DFT results

At the PBEsol level, HgBe<sub>3</sub>STe<sub>3</sub> (Amm2) shows a formation energy of -0.4 eV/atom.

At the PBEsol level, Ni2Ge (P63/mmc) shows a formation energy of -0.3 eV/atom. As measured, Ni2Ge (Pnma) has a formation enthalpy of -26.3 kcal/mol (298 K).

According to optB88-vdW, RbIF<sub>6</sub> (R-3m) has a formation energy of -2.1 eV/atom.

According to RPA@r2SCAN, Li2HfO3 (Cmmm) has a formation energy of -3.0 eV/atom. Experimentally, Li2HfO3 (monoclinic, C2/c) has a formation enthalpy of -1774 kJ/mol (298 K).